First-principles data

crystal	symmetry	method	result
VNiB	Cmcm	DFT (PBE)	net magnetic moment μ 0.00 μ_B/atom
Cd₄GeS₆	Cc	HSEsol	formation energy -0.66 eV per atom
WSi	I4₁/amd	DFT (PBE)	theoretical density 11.04 g/cm³; energy relative to competing phases 476 meV/atom; cohesive energy (E_coh) 6.25 eV per atom; DOS(E_F) 0.61 per eV per atom
SrHgSiS₄	Ama2	r2SCAN+rVV10	theoretical band gap E_g 2.26 eV
RhIrAl₂	Fm3̄m	r2SCAN meta-GGA	formation energy -1.11 eV per atom
BaPdGe	P2₁3	DFT (PBE)	net magnetic moment μ 0.00 μ_B/atom
Sr₂CdF₆	P6̄2m	r2SCAN meta-GGA	formation energy -3.61 eV per atom
YRh₂Ga₂	I4/mmm	r2SCAN meta-GGA	theoretical band gap E_g 0.00 eV